With scalar-relativistic r2SCAN, we obtain for a two-atom system of uncharged Ni and Pd in free space (for the lowest-energy unrestricted determinant found) a net number of unpaired spins (1.6 Å apart) of 2, a net number of unpaired spins (1.8 Å apart) of 2 and a net number of unpaired spins (2 Å apart) of 2.
Calculations on the reaction O-AlCl2* + H → O-AlCl* + HCl (ligand's removal by a hydrogen atom; following O-H* + AlCl3 → O-AlCl2* + HCl; the grafted Al is bonded to one O and one OH of the surface) on α-cristobalite SiO2(101) with 4.9 single silanols per nm² (1.63 nm² cell) with r2SCAN+rVV10 yield a Bader charge of the reacting Al atom at the transition state of 2.18 e, a Bader charge of the reacting Cl atom at the transition state of -0.55 e and a Bader charge of the reacting H atom at the transition state of 0.13 e.
Calculations on aqueous-phase acidic hydrolysis of the silicon–nitrogen bond by H<sub>3</sub>O⁺ in silicon nitride modeled as the Si(NH<sub>2</sub>)<sub>2</sub>F-NHSiH<sub>3</sub> cluster (explicit solvation by 4 further H2O, 1 mol dm⁻³ etchant, by an associative mechanism) with ωB97M-V/SMD//B3LYP-D4 (remark: this method missed its lab check) yield an electronic energy of the reactant complex relative to the separated reactants of -65.6 kJ/mol, an electronic energy of the first transition state relative to the separated reactants (Si-O forms) of -56.5 kJ/mol, an electronic energy of the first intermediate relative to the separated reactants (adduct) of -94.2 kJ/mol, an electronic energy of the second transition state relative to the separated reactants (H transfer) of -90.2 kJ/mol, an electronic energy of the third transition state relative to the separated reactants (H transfer) of -84.6 kJ/mol and an electronic energy of the third intermediate relative to the separated reactants (adduct) of -135.8 kJ/mol.
With r2SCAN on PBEsol geometries, we obtain for random substitution of molybdenum by silicon in molybdenum (space group Im-3m) (defect-to-lattice-site ratio 3.0:100) a rough share of the projected density of states at the Fermi level (on Mo) of 100 % and a rough share of the projected density of states at the Fermi level (on Si) of 0.0 %.
Calculations on the band of the Ge-H stretch of GeH bonded to three Si (one mode per cell) at the reacting site before the step BH3(g) + H* → BH2* + H2(g) (at a surface Ge atom next to Si) on H-terminated Si(001)-(2×1) (2.4 nm² supercell) with rev-vdW-DF2 yield a harmonic wavenumber of 1983 cm-1.
Calculations on the GeF<sub>2</sub>⁺ + F + 2e⁻ channel in electron ionization of gaseous GeF<sub>3</sub> with CCSD(T)//ωB97X-D3(BJ) (remark: not checked against measurements) yield a thermochemical threshold energy at 0 K of 14.46 eV.
Calculations on the reaction Al(CH3CH(CH2)CH3)2(EtCp)* → Al(CH3CH(CH2)CH3)2* + (EtCp)* on Al-terminated RuAl(100) with rev-vdW-DF2 (remark: this method missed its lab check; no saddle, and the path may rise further; the top lies below the separated reactants or products) yield an energy of the proposed path's top above the adsorbed reactant of 0.05 eV and an energy of the proposed path's top relative to the gas-phase reactant of -1.93 eV.
With harmonic transition-state theory on r2SCAN+rVV10//rev-vdW-DF2, we obtain for bond cleavage in SiH<sub>2</sub>Cl<sub>2</sub>* giving SiHCl<sub>2</sub>* + H* on Si-terminated C54-TiSi<sub>2</sub>(111) after preadsorption of 10.3 Cl atoms nm⁻² (1.36 nm² surface supercell) (remark: the same calculation in rev-vdW-DF2 missed its lab check on clean surfaces' barriers; the surface itself rearranges; the layer rearranges into a lower form than its reference; an adsorbed state may be short-lived; the layer has a lower arrangement that the search missed; counts from the reactant's rearranged layer; the top may be too high, as its layer is in a higher form than the reactant's; may include a further rebuilding of the surface) a log10 of the forward rate constant in s⁻¹ (200 °C) of -4.6, a log10 of the forward rate constant in s⁻¹ (300 °C) of -1.7 and a log10 of the forward rate constant in s⁻¹ (400 °C) of 0.3.
Calculations on the gas-phase reaction AlCl2(NMe2) → AlHCl2 + MeN=CH2 with ωB97M(2)//PBE0-D3(BJ) (remark: not checked against measurements) yield a reaction enthalpy at 298 K of 184.4 kJ/mol.
With r2SCAN on HSE06 geometries, we obtain for a N-on-O substitution (N<sub>O</sub>) in hexagonal germanium dioxide (charge 0, spin 1/2, about C1 symmetry, nucleus: N with 2 Ge at 1.82 to 1.83 Å, part of the defect and with the most spin) (remark: in a test radical the isotropic part was over 25% off the all-electron value) an isotropic ¹⁴N hyperfine coupling a of 54.2 MHz and an axial ¹⁴N hyperfine coupling b (A∥ = a + 2b) of 41.7 MHz.
With HSE06, we obtain for the Si–vacancy complex (Si<sub>Ga</sub>–V<sub>Ga</sub>) in β-gallium oxide (space group C2/m) (charge -1, spin 1/2, on the Ga site with 4 O at a mean 1.84 Å and the Ga site with 4 O at a mean 1.84 Å, about Cs symmetry, nucleus: Ga with 4 O at 1.83 to 1.87 Å, 4.14 Å from the atom with the most spin, mean of 2 alike) (remark: this charge is never the stable one; the isotropic part lacks core polarization) an isotropic ⁶⁹Ga hyperfine coupling a of -5.54 MHz and an axial ⁶⁹Ga hyperfine coupling b (A∥ = a + 2b) of 0.73 MHz.
With DD-RSH-CAM, we obtain for an O-on-Te substitution (O<sub>Te</sub>) in zinc-blende ZnTe (remark: spin-orbit coupling matters here, and is left out) a transition level above valence band (0/-1) of 1.96 eV, a transition level below conduction band (0/-1) of 0.85 eV, a transition level above valence band (-1/-2) of 2.36 eV and a transition level below conduction band (-1/-2) of 0.45 eV.
Calculations on polar orthorhombic HfO<sub>2</sub> (space group Pca2_1) with 6.25% of the cations replaced by In and 6.25% by Nb (stress-free, one Hf<sub>28</sub>In<sub>2</sub>Nb<sub>2</sub>O<sub>64</sub> SQS, homogeneous ferroelectric reversal, oxygen shifting across the cation planes via the Pbcm phase) with r2SCAN+rVV10 (remark: not checked against measurements) yield a switching barrier of 157.1 meV per formula unit, an energy of the reversed state relative to the start, with the dopants left in place of 1.3 meV per formula unit and a spontaneous polarization (half the charge switched along c) of 67.9 μC/cm².
Calculations on a Zn atom (bonded to 4 O; 3.40 Å from the defect) at an O vacancy (charge 0; the missing O was bonded to 3 In; nearest metals In at 1.7 Å, In at 1.9 Å, In at 2.0 Å, Zn at 3.1 Å and Zn at 3.4 Å) in low-density non-crystalline InGaZnO<sub>4</sub> (mass density 4.75 g/cm³) with HSE06 on r2SCAN geometries (remark: such values missed their lab check; a learned potential made the glass) yield a quadrupole coupling C_Q of ⁶⁷Zn of -42.5 MHz.
With rev-vdW-DF2, we obtain for the reaction AlClF* → AlCl* + F* on Al/Ir-terminated IrAl(110) (remark: this method missed its lab check) an activation barrier from the adsorbed reactant of 1.01 eV.
Calculations on the reaction Ru(Me-amd)2(CO)* → Ru(Me-amd)2* + CO* on Ru(10-15) (Me-amd: N,N'-dimethylacetamidinate) with optB88-vdW//rev-vdW-DF2 (remark: this method puts whole depositions too far uphill) yield a reaction energy (each species adsorbed separately) of -0.26 eV.
With ωB97M-V//ωB97X-D3(BJ), we obtain for the gas-phase dissociative ionization e⁻ + TaCl5(PMe3) → TaCl5 + PMe3⁺ + 2 e⁻ (remark: not checked against measurements) a thermochemical threshold energy at 0 K of 9.21 eV.
Calculations on the vacancy–H complex (V<sub>Hf</sub>–H<sub>i</sub>) in hafnium silicate (space group I4<sub>1</sub>/amd) (charge -1, C1 symmetry, local vibrational mode: the 3rd highest of 3 found about its light atoms, in a phonon gap) with r²SCAN (remark: its lab check passed, but had no case like this; further local modes may be missing; may lie within the host's longitudinal optical band) yield an isotope shift of the harmonic wavenumber (¹⁸O in place of ¹⁶O at the defect's O) of -7.6 cm-1.
Calculations on the model's 51 O atoms bonded to four Hf in the monoclinic HfO2(001) in a stack of monoclinic HfO<sub>2</sub>(001) slab confined between the (001) faces of two Ti<sub>3</sub>AlC electrodes with PBEsol on r2SCAN geometries (remark: atoms' shifts narrowly missed their lab check; one small model of the interface; the stack's own moments are left out; the shift's zero is unsure by a few tenths of an eV) yield a mean initial-state O 1s binding-energy shift (relative to the mean line 3 to 5.5 Å from the metal in the monoclinic HfO2(001)) of 0.19 eV, a lowest initial-state O 1s binding-energy shift (relative to the mean line 3 to 5.5 Å from the metal in the monoclinic HfO2(001)) of -0.04 eV and a highest initial-state O 1s binding-energy shift (relative to the mean line 3 to 5.5 Å from the metal in the monoclinic HfO2(001)) of 0.37 eV.
Calculations on the mean line of the regular As atoms inside the InAs in a stack of Al<sub>2</sub>O<sub>3</sub> on InAs(001) (In-term.) with PBEsol ΔSCF on HSE06 geometries (remark: one small model of the interface) yield a difference of the As 3d binding energy from that of gaseous AsH3 (the solid's counted from the valence band maximum of InAs, and the gas's from the vacuum level) of -8.17 eV.
With transition-state theory on ωB97M-V//r2SCAN+rVV10, we obtain for the reaction [C2H3O2]* + Ru(EtCp)(NC4H4) → EtCp* + [C2H3O2]Ru(NC4H4) (Ru(EtCp)(NC4H4) = (ethylcyclopentadienyl)(pyrrolyl)ruthenium) at a full inhibitor layer of acetic acid (bound by AcOH + NH2* → C2H3O2* + NH3; 4.3 per nm²) on amorphous Si<sub>3</sub>N<sub>4</sub> film surface with NH<sub>2</sub> and NH site densities of 4.3 and 4.3 nm⁻², respectively (cell footprint 1.16 nm², gas pressure set to 10 Pa) (remark: not checked against measurements; from a constrained structure, not a true saddle; its edge-sharing tetrahedra may be unusually reactive; one patch of a glass that a learned potential made; the slab has a lower form; with estimated vibrations) a log10 of the rate constant of the reaction from the adsorbed state in s⁻¹ (250 °C) of -41.7.
With PBEsol + non-self-consistent spin-orbit coupling on rescaled r2SCAN geometries, we obtain for a free-standing 1.08 nm thick (0001) film of Os (space group P63/mmc) (5 atomic layers, 300 K, current along [1-100]) (remark: not checked against measurements) a ballistic conductance per width (Fermi level shifted by -0.2 eV) of 18.8 G₀/nm, a ballistic conductance per width (Fermi level shifted by -0.1 eV) of 19.6 G₀/nm, a ballistic conductance per width (Fermi level shifted by +0.1 eV) of 21.6 G₀/nm and a ballistic conductance per width (Fermi level shifted by +0.2 eV) of 21.3 G₀/nm.
Calculations on heavily doped InGaZnO<sub>4</sub> (R3m) in which 1.4×10²¹ selenium atoms per cm³ replace 2.78% of the oxygen atoms (crystal with Ga and Zn in separate layers, periodic array of neutral dopants, site beside 1 Ga and 3 Zn, at the undoped r2SCAN lattice, site symmetry m, no spin-orbit coupling) with TASK on r2SCAN geometries (remark: not checked against measurements; another form is close in energy, and other methods may prefer it; the valence band edge is ill-defined) yield a calculated mean energy of the impurity band in the gap (above the valence band edge) of 0.27 eV, a calculated bottom of the impurity band in the gap (above the valence band edge) of 0.03 eV, a calculated top of the impurity band in the gap (above the valence band edge) of 0.49 eV, a filling of the impurity band in the gap of 100 %, a share on Se of the impurity band in the gap of 32 % and a share on Se's neighbors of the impurity band in the gap of 19 %.
Calculations on wurtzite GaN with Y on 33.3% of the cation sites ((0001) film at 0% biaxial strain, one quasi-random Ga32Y16N48 cell, uniform polarization reversal through the layered hexagonal structure) with GGA-PBEsol (remark: not checked against measurements) yield a switching barrier of 306.0 meV per formula unit and an energy of the reversed state relative to the start, with the dopants left in place of 0.3 meV per formula unit.
Calculations on an O vacancy holding one H (charge 0; as H on metal; the missing O was bonded to 1 Ga and 3 Zn; nearest metals Ga at 1.7 Å, Zn at 2.2 Å, Zn at 2.3 Å, Zn at 2.7 Å and Zn at 3.3 Å) in amorphous Ga-Zn oxide (Ga:Zn = 1:5) with LAK on r2SCAN geometries (remark: not checked against measurements; a learned potential made the glass; it may ionize in a larger cell; this form is never the stable one in HSE06) yield a standard deviation of the whole ESR pattern from In, Ga and H hyperfine splittings of 71.7 mT, a standard deviation of the whole ESR pattern from In, Ga and H hyperfine splittings (without the nucleus that adds most) of 2.0 mT and a participation ratio of the spin (as a share of a cell of about 150 atoms) of 0.046.
Calculations on wurtzite-structure ZnO with 8.33% of its cation sites occupied by Be ((0001) film, 0% epitaxial strain, one Zn<sub>44</sub>Be<sub>4</sub>O<sub>48</sub> SQS supercell, single-domain state) with r2SCAN+rVV10 (remark: this method missed its lab check) yield a piezoelectric constant d33,f of a clamped film (along its normal) of 5.48 pm/V.
Calculations on thermal ALD of RuSi on Ru/Si-terminated CsCl-type RuSi(110) from Ru(chd)(CO)3, then SiH3N(CH3)2 (doses: 10 Pa for 2 s then 100 Pa for 10 s, with 5 s purges, chd: 1,3-cyclohexadiene) with a mean-field microkinetic model on rev-vdW-DF2 (worse than guessing on published processes) (remark: this model missed its lab check; growth from the precursor alone may be false; the model has no sink for the precursor's carbon, so any that stays limits growth; no growth of RuSi, with solid C favoured; that may be false, as this functional puts deposition too far uphill) yield a net Ru growth per cycle (100 °C) of 0.00 atoms/nm², a net Si growth per cycle (100 °C) of 0.00 atoms/nm², a net Ru growth per cycle (200 °C) of 0.00 atoms/nm², a net Si growth per cycle (200 °C) of 0.00 atoms/nm², a net Ru growth per cycle (300 °C) of 0.00 atoms/nm² and a net Si growth per cycle (300 °C) of 0.00 atoms/nm².
Calculations on a substrate-free ultrathin film of anatase-type TiO<sub>2</sub> (parent space group I41/amd, (112) orientation, 8 cation layers) (nothing adsorbed on either face) with HSE06 on r2SCAN+rVV10 geometries (remark: not checked against measurements; the k-mesh can miss a band edge) yield an ionisation energy (mean of both faces) of 8.93 eV, an electron affinity (mean of both faces) of 5.15 eV and a calculated band gap (counting any surface states) of 3.77 eV.
With CCSD(T)//ωB97X-D3(BJ), we obtain for the gas-phase dissociative ionization e⁻ + MoHF3 → MoF3⁺ + H + 2 e⁻ (remark: not checked against measurements) a thermochemical threshold energy at 0 K of 11.99 eV.
With rev-vdW-DF2, we obtain for an ordered monolayer of the aminosilane C12H29NSi (O-H* + R-SiMe2(NMe2) → O-SiMe2R* + HNMe2, R = octyl) on hydroxyl-covered (0001) plane of α-phase Al<sub>2</sub>O<sub>3</sub> with 15.3 × 10¹⁴ bridging OH groups per cm² (areal density 2.56 nm⁻², 2-molecule supercell) a number of gauche bonds in the tails of 0 per cell, a mean number of bonds to the surface of 1 per molecule and a mean bond length from the molecule's Si to the surface's O of 1.67 Å.
Calculations on an In-on-Hf substitution (In<sub>Hf</sub>) in monoclinic hafnium oxide (space group P2<sub>1</sub>/c) (charge 0, spin 1/2, about C1 symmetry, nucleus: O with 2 Hf at 2.07 to 2.11 Å, 1 O at 2.33 Å and 1 In at 2.49 Å, with the most spin) with DD-PBE0 on HSE06 geometries (remark: a lower, rearranged state exists) yield an isotropic ¹⁷O hyperfine coupling a of -45.3 MHz, an axial ¹⁷O hyperfine coupling b (A∥ = a + 2b) of -96.8 MHz, a quadrupole coupling eQVzz/h of ¹⁷O of -11.6 MHz and a net spin on the atom (in its Voronoi cell) of 0.622 electrons.
With r2SCAN-D4/SMD//B3LYP-D4, we obtain for the aqueous cleavage of the Si-N bond of Si(OH)3-NHSiH3 (a cluster model of silicon nitride) by HCl (3 further explicit waters, etchant at 1 mol/L, its parts already together, associative path) (remark: this method missed its lab check; ωB97M-V's Si-N barriers are far below those from measured etch rates) a Gibbs energy barrier at 25 °C (largest rise from the reactants or any minimum reached first) of 52.3 kJ/mol and a log10 of the Eyring rate per bond in s⁻¹ (25 °C, 1 mol/L of preassociated etchant) of 3.6.